crystal & space group & case & functional & remark & result \\
\hline
WP & #109 & - & r2SCAN & - & electronic DOS in a window of about ±0.2 eV centered on the Fermi energy 0.507 states/eV per atom; mean Fermi speed 4.946 10⁵ m/s; shear modulus (VRH average) 130.0 GPa; isotropic Young's modulus in the Voigt–Reuss–Hill (VRH) scheme 333.1 GPa; C$_{11}$ 438.5 GPa; C$_{12}$ 183.3 GPa \\
CuBaP & #194 & uniaxially strained by +0.5% along [0001] & LDA & - & electronic DOS in a window of about ±0.2 eV centered on the Fermi energy 0.230 states/eV per atom; E$_{strained}$ − E$_{unstrained}$ 0.138 meV per atom; uniaxial stress σ (positive in tension) 0.435 GPa \\
Zn$_{2}$Zr & #227 & fixed ZrFe$_{2}$ cell & PBEsol & - & electronic DOS in a window of about ±0.2 eV centered on the Fermi energy 1.125 states/eV per atom \\
LaGaSe3 & Imma & - & PBE & doubtful & electronic DOS in a window of about ±0.2 eV centered on the Fermi energy 0.102 states/eV per atom \\
Cu$_{3}$InO$_{2}$ & #166 & - & PBE+D3(BJ) & - & electronic DOS in a window of about ±0.2 eV centered on the Fermi energy 0.074 states/eV per atom \\
Al$_{5}$Ta$_{3}$ & #47 & -1.2% (010) biaxial strain & LAK & - & electronic DOS in a window of about ±0.2 eV centered on the Fermi energy 0.449 states/eV per atom \\
PdCd$_{3}$N & #221 & - & LDA & - & electronic DOS in a window of about ±0.2 eV centered on the Fermi energy 0.423 states/eV per atom \\
Cu$_{5}$Ni$_{3}$Pt$_{2}$ & #12 & uniaxial [100] strain of +3%, laterally clamped & PBE & doubtful & electronic DOS in a window of about ±0.2 eV centered on the Fermi energy 0.693 states/eV per atom \\